Computed values

Ag₆SbAsO₈ in P23 by r²SCAN (remark: doubtful) → mean nearest-neighbour (NN) distance of antimony for a coordination number of 4 1.899 Å
In₄PAsBiSb in Pm by r²SCAN → mean nearest-neighbour (NN) distance of antimony for a coordination number of 4 2.813 Å, mean nearest-neighbour (NN) distance of bismuth for a coordination number of 4 2.854 Å
Ag₂BiSbO₂S₂ in Imma by HSE06+D3 → mean nearest-neighbour (NN) distance of antimony for a coordination number of 4 2.184 Å
Ga₄Al₂PSb₂As₃ in P1 by HSE06 → mean nearest-neighbour (NN) distance of antimony for a coordination number of 4 2.630 Å
ordered In₀.₁₂₅Ga₀.₃₇₅Al₀.₅Sb₀.₁₂₅As₀.₈₇₅ in P1 by HSE06 → mean nearest-neighbour (NN) distance of antimony for a coordination number of 4 2.601 Å